Q: What does r2SCAN+rVV10 give for C11H11F2NO3 (P21)?
A: The number of electrons in occupied 2p states per C atom is 2.6, the carbon 2p band centre (filled states only, valence band top at zero) is -4.82 eV, the number of electrons in occupied 1s states per H atom is 0.6, the hydrogen 1s band centre (filled states only, valence band top at zero) is -5.47 eV, the number of electrons in occupied 2p states per O atom is 4.6 and the oxygen 2p band centre (filled states only, valence band top at zero) is -3.86 eV.

Task: estimate the r2SCAN+rVV10 result for C18F16 (P-1).
Answer: mh at 5° to [100] 4.2 m_e and effective hole mass 6° away from the [01−1] direction 33 m_e

Task: estimate the r2SCAN result for CuPt14Co (Amm2, #38).
Answer: net spin moment 0.00 Bohr magnetons per atom

Q: What does r2SCAN+rVV10 give for UAgBr6 (P-31m, #162)?
A: The elastic constant C11 is 20.8 GPa, the elastic constant C12 is 6.0 GPa, the elastic constant C13 is 3.9 GPa, the elastic constant C33 is 43.7 GPa, the elastic constant C44 is 2.3 GPa and the elastic constant C15 is 1.6 GPa.

Task: estimate the r2SCAN result for In4PdMg5 (P4/mmm, #123).
Answer: product of resistivity and electron mean free path along the least favourable axis 13.0 ×10⁻¹⁶ Ω m²

Task: estimate the r2SCAN+U result for UMgKCl6 (P-31c, #163).
Answer: U spin moment magnitude (with SOC) 2.61 Bohr magnetons and net spin magnetisation including spin-orbit coupling 2.90 μB per formula unit

Q: What does r2SCAN give for SnNiHo (Pnma, #62)?
A: The N(EF) with SOC is 0.53 per eV per atom.

Task: estimate the r2SCAN+rVV10 result for NpBaS3 (Pnma, #62).
Answer: shear modulus 27.0 GPa, elastic modulus (E) 71.0 GPa, negative ratio of transverse to axial strain 0.32, density 5.65 g/cc, bulk modulus B 64.6 GPa and universal elastic anisotropy index 0.48

Q: What does r2SCAN give for Co12Sc2As7 (P-6, #174)?
A: The formation energy is -0.35 eV/atom.

Task: estimate the r2SCAN result for Gd2LuSbO7 (Imma).
Answer: theoretical Eg^dir 3.34 eV and theoretical band gap including spin-orbit coupling 3.13 eV

Q: What does r2SCAN+rVV10 give for RbGaSbH (P3m1)?
A: The formation energy is -0.43 eV/atom.

Task: estimate the r2SCAN result for SnAuPdRh (Pmmm, #47).
Answer: shear modulus 56.4 GPa, elastic modulus (E) 153 GPa, negative ratio of transverse to axial strain 0.35, density 13.3 g/cc, bulk modulus B 172 GPa and universal elastic anisotropy index 0.74